{"formula": "RuAl (CsCl prototype), Σ3 (112)[1-10] symmetric tilt grain boundary, Ti on Al site", "case": "segregation site: most open Al, boundary area per solute atom = 0.87 nm²", "xc": "DFT (r2SCAN)", "remark": "not checked against measurements; the host has moments that may be an artifact", "segregation energy from substitutional solution in the RuAl bulk (negative when the solute is bound) [eV]": -0.10}